Simulation summary

1. ordered Ga0.8Al0.2Sb [I-4m2], Sb(Al)^×, 50-atom cell, from the pure elements: r2SCAN+SOC (remark: doubtful: it includes the strain energy of another functional's geometry) defect formation enthalpy ΔH_f 2.05 eV
2. Pt2CuAl [I4/mmm]: r2SCAN-L average DOS within approximately ±0.4 eV of the Fermi level 0.250 states/eV per atom
3. RhPt2Ni2Al5, (110)-oriented slab, about 8 Å thick (on the ordered crystal's own axes), with Co for the outermost Pt: r2SCAN average DOS within approximately ±0.2 eV of the Fermi level 0.368 states/eV per atom, electron spin polarization in an energy window around E_F 8.68 %, maximum site-projected spin moment 1.509 μB
4. CdPSe2S [C2/m], two-dimensional crystal, 2 layers: rVV10 VBM depth below vacuum 5.83 eV
5. GaAl2As3 [Pm], Al(As)^× (site 6 of 6), 24-atom cell: LAK calculated HOMO-LUMO gap 0.000 eV
6. V12NiSi3 [Pmmm]: HSE06 average DOS within approximately ±0.4 eV of the Fermi level 0.790 states/eV per atom
7. HfCrAl4 [Pmma], (001) face, 6.6 Å film: r2SCAN average DOS within approximately ±0.2 eV of the Fermi level 0.396 states/eV per atom, maximum site-projected spin moment 3.300 μB
8. Ba3Zn3Ga [P-1], Sr(Ba) (7-fold site), 1 in 12: r2SCAN ΔE_sub -0.04 eV
9. CoPt3Cu3 [R3m], (11-20) face, 4.0 Å film: PBEsol average DOS within approximately ±0.2 eV of the Fermi level 1.349 states/eV per atom, electron spin polarization in an energy window around E_F -35.54 %, maximum site-projected spin moment 1.915 μB
10. Sc4CuSeS2 [P2/m]: r2SCAN volume per atom 18.7 Å³ per atom
11. MnCr2TaO8, (010)-oriented slab, about 10 Å thick (on the ordered crystal's own axes): r2SCAN (remark: not the ground state) net spin moment 0.67 μ_B/atom
12. Cd5S2Se2Te [Cm], (010) surface, 8.6 Å film: SCAN+rVV10 (remark: doubtful: it includes the strain energy of another functional's geometry) surface energy σ 0.43 J/m²
13. Ti2VC [P6_3/mmc], (11-20) face, 4.4 Å film: r2SCAN WF 3.46 eV
14. CaAu6Zn6 [P6/mmm], V(Zn)^×, 39-atom cell: r2SCAN average DOS within approximately ±0.4 eV of the Fermi level 0.323 states/eV per atom
15. HfTi7Ta4Fe4 [C2/m]: PBEsol+DMFT long-time d-shell moment in the paramagnet (maximum over sites) 0.479 μB, largest unscreened (instantaneous) d-shell local moment 1.755 μB, quasiparticle mass enhancement factor m*/m_b 1.331
16. Fe7Ir [I4/mmm]: PBEsol average DOS within approximately ±0.2 eV of the Fermi level 0.899 states/eV per atom, electron spin polarization in an energy window around E_F 29.69 %, G_Hill 95.70 GPa, VRH Young's modulus 249.6 GPa, elastic stiffness constant C11 353.5 GPa, elastic stiffness constant C12 104.1 GPa
17. K2Li2SnTe4 [Fmm2], (110) face, 13.0 Å film: HSE06 VBM depth below vacuum 5.90 eV
18. Ag3Sn [I4/mmm], (100) face, 8.4 Å film: r2SCAN surface energy σ 0.82 J/m²
19. Sc5Co2 [C2/c]: r2SCAN average DOS within approximately ±0.4 eV of the Fermi level 1.061 states/eV per atom
20. In6P3AsSb2 [Pm]: sX-LDA calculated HOMO-LUMO gap 0.042 eV
21. BaGaSnSb3 [P2_1/m], V(Sb)^× (next to 2 Ba, 3 Ga and 1 Sn), 24-atom cell: HSE06 average DOS within approximately ±0.4 eV of the Fermi level 0.291 states/eV per atom
22. FeNiTe [P-3m1], sheet, 2 layers: HSE06+D3(BJ) calculated E_g 0.00 eV
23. CoVO4 [Cmcm], (100) face, 8.1 Å film: r2SCAN (remark: doubtful) surface energy σ 2.35 J/m²
24. MgAuSb, (110)-oriented slab, about 11 Å thick (on the ordered crystal's own axes): vdW-DF2 WF 4.10 eV
25. TiTaCN [R3m], (11-20) surface, 4.6 Å film: optB88-vdW WF 4.16 eV
26. TiMoMn4 [F-43m]: OFR2 average DOS within approximately ±0.4 eV of the Fermi level 1.403 states/eV per atom
27. strontium arsenide (Sr3As2) [C2/m], Se(As), 1 in 14: r2SCAN+rVV10 calculated largest energy gap near the Fermi level 0.242 eV, calculated HOMO-LUMO gap 0.000 eV
28. Mg2Hg2Zn3S7 [Cm]: optB88-vdW (remark: doubtful: it includes the strain energy of another functional's geometry) E_f -1.01 eV/atom
29. MgSc2Au2 [P4/mbm]: BLYP (remark: doubtful: it includes the strain energy of another functional's geometry) E_f -0.75 eV/atom
30. CaMgSbI [R-3m], two-dimensional crystal, 2 layers: rVV10 conduction band minimum below the vacuum level 3.76 eV
31. Au2InSn2Sb [R3m], neutral Au-on-Sn antisite (next to 4 Au, 3 Sb and 3 Sn), 24-atom cell: HSE06 average DOS within approximately ±0.4 eV of the Fermi level 0.299 states/eV per atom
32. LaCu2SnSb [P4/nmm]: LDA average DOS within approximately ±0.2 eV of the Fermi level 0.153 states/eV per atom